Computed values

Q: What does derived from HSE06 and from r²SCAN's bands fitted to HSE06's (with spin-orbit coupling) give for Cs2LiBiBr6 [Fm-3m] (temperature: 300, bands: hse06, carriers: holes, doping: 19)?
A: The calculated E_g (with SOC) is 2.74 eV.

Task: estimate the a calculation of effective masses (r²SCAN on HSE06's structure, without spin-orbit coupling) result for GaSnSbO6 [Cm].
Answer: ⟨m_h*⟩ 3.84 m_e, electron density-of-states effective mass 0.28 m_e, effective electron mass m_n* in the direction of lowest mass 0.25 m_e, maximum directional electron effective mass 0.33 m_e, CB to CB+1 separation ΔE at the CBM k-point 3.37 eV and hole DOS mass 6.11 m_e

Task: estimate the DFT-r2SCAN result for ordered Sn0.5Ge0.5Te [R3m, No. 160].
Answer: electronic dielectric constant 21.34

Q: What does DFT-r2SCAN give for Sr3Cu2S2F4 [R-3m]?
A: The calculated density is 4.63 g/cm^3, the decomposition energy (negative if stable) is 49 meV/atom and the E_coh is 4.83 eV/atom.

Q: What does r²SCAN+rVV10 give for chalcopyrite InLiTe2?
A: The maximum eigenvalue of the hole effective-mass tensor is 0.74 m_e, the energy separation to the next band at the valence band maximum is 0.09 eV, the minimum CB to CB+1 separation ΔE_min around the CBM is 0.59 eV, the minimum splitting between the top two valence bands near the VBM is 0.01 eV, the energy separation between the CBM and the opposite-spin conduction band edge is 0.00 eV and the absolute VBM offset between spin channels is 0.00 eV.

Task: estimate the DFT-HSE06 result for NaMgF3 [Cmcm].
Answer: calculated bandgap 9.25 eV

Task: estimate the r²SCAN+D4 result for LiPH2Se2 [C2/m].
Answer: electron density-of-states effective mass 0.62 m_e, minimum CB to CB+1 separation ΔE_min around the CBM 1.09 eV, effective electron mass m_n* in the direction of lowest mass 0.27 m_e, maximum directional electron effective mass 1.22 m_e, CB to CB+1 separation ΔE at the CBM k-point 1.19 eV and hole DOS mass 1.93 m_e

Task: estimate the r²SCAN+D4 result for lithium hydride (LiH) [P63/mmc, No. 194].
Answer: calculated density 0.72 g/cm^3 and decomposition energy (negative if stable) 27 meV/atom
In the lab, LiH (rock-salt, Fm-3m) shows a density of 0.8 g/cm³.

Q: What does r²SCAN+rVV10 give for K2PtCl6-type TiRb2Cl6?
A: The calculated bandgap is 2.41 eV.

Task: estimate the r²SCAN+rVV10 result for VO2F [Pna21, No. 33].
Answer: lowest optical phonon frequency 84 1/cm and highest Γ-point phonon frequency including LO–TO splitting 1059 1/cm

Q: What does HSE06+D3 give for lithium calcium arsenide (LiCaAs) [Pnma, No. 62]?
A: The net magnetization is 0.00 Bohr magnetons per atom.

Q: What does DFT-r2SCAN give for strontium magnesium tungsten nitride (Sr2MgWN4) [I-4, No. 82]?
A: The average volume per atom is 16.1 Å^3/atom.

Q: What does an optimally tuned hybrid (PBE-based, with a spin-orbit correction) give for Ba3TeO4Br2 [Amm2]?
A: The excess of the minimum direct energy gap over E_g as predicted by the optimally tuned hybrid is 0.33 eV.

Task: estimate the r²SCAN+rVV10 result for rubidium tin oxide (Rb2Sn2O3) [C2/c, No. 15].
Answer: net magnetization 0.00 Bohr magnetons per atom

Q: What does DFT-r2SCAN give for AgCdN3O6 [R3, No. 146]?
A: The calculated density is 3.58 g/cm^3 and the E_coh is 3.51 eV/atom.

Task: estimate the DFT-HSE06 result for the K-Hg-Bi compound KHgBi [P63/mmc, No. 194].
Answer: calculated bandgap 0.00 eV

Task: estimate the DFT-r2SCAN result for potassium lithium titanium selenide (K2Li2TiSe4) [C222, No. 21].
Answer: calculated density 3.23 g/cm^3, decomposition energy (negative if stable) 5 meV/atom and E_coh 3.63 eV/atom

Q: What does DFT-r2SCAN give for Ru3Lu3GeAs2 [P-6, No. 174]?
A: The calculated density is 11.18 g/cm^3, the decomposition energy (negative if stable) is 83 meV/atom, the E_coh is 5.55 eV/atom and the density of states at the Fermi level is 0.27 per eV per atom.

Task: estimate the DFT-r2SCAN result for xenotime YPO4 [I41/amd] (temperature: 300, grain: 20).
Answer: phonon thermal conductivity κ_ph in the direction where it is highest, from the Boltzmann equation with r2SCAN at room temperature 22.35 W m-1 K-1, mean κ_lat at room temperature with no phonon–isotope scattering (r2SCAN phonon BTE) 17.26 W m-1 K-1, proportion of heat-carrying phonon scattering due to four-phonon interactions in an r2SCAN BTE calculation at room temperature 5 % and Λ_50 at room temperature (phonon BTE, r2SCAN) 46.4 nm

Task: estimate the DFT-r2SCAN result for GaSe [P-6m2].
Answer: CBM effective mass 0.14 m_e
Experiment gives GaSe (phase not stated) an electron mass of 0.5 m_e (in the basal plane).

Q: What does a switching path (energies and Berry phases in r²SCAN) give for ZrLi2TeO6 [R3, No. 146]?
A: The intrinsic ferroelectric switching field E_sw is 8.5 MV/cm.

Q: What does DFT-r2SCAN give for NbNi2Ir [Pmmn]?
A: The ΔE_f is -0.41 eV/atom.

Q: What does DFT-r2SCAN give for niobium technetium telluride (Nb4TcTe4) [I4/m, No. 87]?
A: The current spin polarisation (positive for majority spin) is 0.0 %, the lowest plasma frequency ω_p along any direction is 1.61 eV, the highest Drude plasma frequency along any direction is 1.76 eV, the bulk resistivity times mean free path, ρ_0λ is 38.2 10⁻¹⁶ Ω m², the resistivity × electron MFP, best axis is 31.8 10⁻¹⁶ Ω m² and the ρ_0λ along the worst transport axis is 42.5 10⁻¹⁶ Ω m².

Q: What does DFT-r2SCAN give for lithium oxide (Li4O) [R-3m, No. 166]?
A: The ΔE_f is -1.02 eV/atom.